Simulation summary

fourfold-coordinated F adjacent to Y in a 2 nm HfO2 film on 1.4 nm of SiO2 by VASP (PBEsol, Makov-Payne) → log₁₀(ΔVth/mV) -0.703, log₁₀ of the gate dielectric leakage in A/cm² -3.33, log10 of the random telegraph noise in µV 1.90